- the gas-phase ion-pair formation e⁻ + Cu(allyl) → Cu⁻ + allyl⁺ + e⁻: CCSD(T)//ωB97X-D3(BJ) (remark: not checked against measurements) minimum energy thermochemically required for the reaction at 0 K 8.80 eV
- gas-phase dissociative ionization e⁻ + GeMe3(vinyl) → GeMe3⁺ + C2H3 + 2 e⁻: PBE0-D3(BJ)//ωB97X-D3(BJ) (remark: not checked against measurements) minimum energy thermochemically required for the reaction at 0 K 9.93 eV
- gas-phase dissociative ionization e⁻ + InMeI → InI + CH3⁺ + 2 e⁻: PBE0-D3(BJ)//ωB97X-D3(BJ) (remark: not checked against measurements) minimum energy thermochemically required for the reaction at 0 K 10.68 eV
- gas-phase dissociative electron attachment e⁻ + NiF(dmap) → NiF⁻ + dmap, dmap: 1-dimethylamino-2-propoxo: PBE0-D3(BJ)//ωB97X-D3(BJ) (remark: not checked against measurements; a ground state's spin is unsure) minimum energy thermochemically required for the reaction at 0 K 3.02 eV
- dissociative electron attachment to gas-phase PH2F yielding PH2⁻ + F: PBE0-D3(BJ)//ωB97X-D3(BJ) (remark: not checked against measurements) minimum energy thermochemically required for the reaction at 0 K 3.44 eV
- gas-phase dissociative ionization e⁻ + InMe3(SMe2) → InMe3 + Me2S⁺ + 2 e⁻: ωB97M-V//ωB97X-D3(BJ) (remark: not checked against measurements) minimum energy thermochemically required for the reaction at 0 K 9.12 eV
- the gas-phase ion-pair formation e⁻ + H2SO4 → HOSO3⁻ + H⁺ + e⁻, parent molecule: sulfuric acid: CCSD(T)//ωB97X-D3(BJ) (remark: not checked against measurements) minimum energy thermochemically required for the reaction at 0 K 13.48 eV
- the gas-phase dissociative ionization e⁻ + TeCl(SH) → Te(SH) + Cl⁺ + 2 e⁻: B2GP-PLYP-D3(BJ)//ωB97X-D3(BJ) (remark: not checked against measurements) minimum energy thermochemically required for the reaction at 0 K 15.41 eV
- the gas-phase dissociative ionization e⁻ + GeH2(OMe) → GeH2 + OCH3⁺ (rearranged) + 2 e⁻: r2SCAN-D4//ωB97X-D3(BJ) (remark: not checked against measurements) minimum energy thermochemically required for the reaction at 0 K 10.11 eV
- gas-phase ion-pair formation e⁻ + InH3(NCMe) → InH3⁻ + MeCN⁺ + e⁻, NCMe: acetonitrile: CCSD(T)//ωB97X-D3(BJ) (remark: not checked against measurements) minimum energy thermochemically required for the reaction at 0 K 12.12 eV
- process e⁻ + MoOCl(NH2) → MoOCl + NH2⁻ (dissociative attachment, gas phase): CCSD(T)//ωB97X-D3(BJ) (remark: not checked against measurements; some of this molecule's thresholds have a large triples correction; a ground state's spin is unsure) minimum energy thermochemically required for the reaction at 0 K 2.96 eV
- dissociative electron attachment to gas-phase NbCl5 yielding NbCl4⁻ + Cl: ωB97M-V//ωB97X-D3(BJ) (remark: not checked against measurements) minimum energy thermochemically required for the reaction at 0 K 0.03 eV
- process e⁻ + MoO(OH)2 → MoO(OH) + OH⁻ (dissociative attachment, gas phase): B2GP-PLYP-D3(BJ)//ωB97X-D3(BJ) (remark: not checked against measurements; a ground state's spin is unsure) minimum energy thermochemically required for the reaction at 0 K 2.66 eV
- the gas-phase dissociative ionization e⁻ + GaMeI2 → GaMeI⁺ + I + 2 e⁻: r2SCAN-D4//ωB97X-D3(BJ) (remark: not checked against measurements) minimum energy thermochemically required for the reaction at 0 K 9.85 eV
- dissociative ionization of gaseous ReOCl into ReCl + O⁺ + 2 e⁻ by electron impact: CCSD(T)//ωB97X-D3(BJ) (remark: not checked against measurements; some of this molecule's thresholds have a large triples correction; a ground state's spin is unsure) minimum energy thermochemically required for the reaction at 0 K 20.12 eV
- gas-phase dissociative ionization e⁻ + TiEtCl3 → TiCl3 + C2H5⁺ + 2 e⁻: CCSD(T)//ωB97X-D3(BJ) (remark: not checked against measurements; some of this molecule's thresholds have a large triples correction) minimum energy thermochemically required for the reaction at 0 K 10.40 eV
- gas-phase ion-pair formation e⁻ + SnH3Et → SnH3⁻ + C2H5⁺ + e⁻: PBE0-D3(BJ)//ωB97X-D3(BJ) (remark: not checked against measurements) minimum energy thermochemically required for the reaction at 0 K 8.96 eV
- dissociative electron attachment to gas-phase SiCl2(NH2) yielding Cl⁻ and SiCl(NH2): ωB97M-V//ωB97X-D3(BJ) (remark: not checked against measurements) minimum energy thermochemically required for the reaction at 0 K -1.00 eV
- the gas-phase dissociative ionization e⁻ + BClI2 → BClI + I⁺ + 2 e⁻: CCSD(T)//ωB97X-D3(BJ) (remark: not checked against measurements) minimum energy thermochemically required for the reaction at 0 K 13.56 eV
- e + Ti(O)H → O + TiH+ + 2e (dissociative ionization, gas phase): r2SCAN-D4//ωB97X-D3(BJ) (remark: not checked against measurements) minimum energy thermochemically required for the reaction at 0 K 13.89 eV
- dissociative ionization of gaseous OsOF4 into OsOF3 + F⁺ + 2 e⁻ by electron impact: PBE0-D3(BJ)//ωB97X-D3(BJ) (remark: not checked against measurements) minimum energy thermochemically required for the reaction at 0 K 21.08 eV
- the gas-phase dissociative ionization e⁻ + GaH2(NEtMe) → GaH(NEtMe)⁺ + H + 2 e⁻: ωB97M-V//ωB97X-D3(BJ) (remark: not checked against measurements) minimum energy thermochemically required for the reaction at 0 K 9.73 eV
- the gas-phase dissociative electron attachment e⁻ + GeH3(NEtMe) → GeH2(NEtMe)⁻ + H: r2SCAN-D4//ωB97X-D3(BJ) (remark: not checked against measurements) minimum energy thermochemically required for the reaction at 0 K 1.73 eV
- the gas-phase dissociative electron attachment e⁻ + RuO2F2 → RuOF2 + O⁻: r2SCAN-D4//ωB97X-D3(BJ) (remark: not checked against measurements) minimum energy thermochemically required for the reaction at 0 K 2.69 eV
- the gas-phase ion-pair formation e⁻ + HfCl4(AsH3) → HfCl3(AsH3)⁺ + Cl⁻ + e⁻: ωB97M-V//ωB97X-D3(BJ) (remark: not checked against measurements) minimum energy thermochemically required for the reaction at 0 K 7.67 eV
- the gas-phase ion-pair formation e⁻ + AcOtBu → tBu⁺ + OAc⁻ + e⁻, parent molecule: tert-butyl acetate: ωB97M-V//ωB97X-D3(BJ) (remark: not checked against measurements) minimum energy thermochemically required for the reaction at 0 K 7.18 eV
- the gas-phase dissociative ionization e⁻ + AlMe2(OAc) → AlMe(OAc) + CH3⁺ + 2 e⁻: r2SCAN-D4//ωB97X-D3(BJ) (remark: not checked against measurements) minimum energy thermochemically required for the reaction at 0 K 13.57 eV
- gas-phase ion-pair formation e⁻ + CF2=CFCH=CH2 → CH2CCFCF2⁺ + H⁻ + e⁻, parent molecule: 1,1,2-trifluoro-1,3-butadiene: PBE0-D3(BJ)//ωB97X-D3(BJ) (remark: not checked against measurements) minimum energy thermochemically required for the reaction at 0 K 11.25 eV
- dissociative electron attachment to gas-phase MoOCl3 yielding Cl⁻ and MoOCl2: ωB97M-V//ωB97X-D3(BJ) (remark: not checked against measurements) minimum energy thermochemically required for the reaction at 0 K -0.37 eV
- H⁻ + CBr2⁺ ion-pair channel of gas-phase CHBr2 under electron impact: r2SCAN-D4//ωB97X-D3(BJ) (remark: not checked against measurements) minimum energy thermochemically required for the reaction at 0 K 11.69 eV
- gas-phase dissociative electron attachment e⁻ + As(iPr)Cl2 → AsCl2⁻ + iPr: CCSD(T)//ωB97X-D3(BJ) (remark: not checked against measurements; a ground state's spin is unsure) minimum energy thermochemically required for the reaction at 0 K 0.78 eV
- gas-phase dissociative electron attachment e⁻ + Re(OMe) → Re + OCH3⁻: B2GP-PLYP-D3(BJ)//ωB97X-D3(BJ) (remark: not checked against measurements) minimum energy thermochemically required for the reaction at 0 K 1.38 eV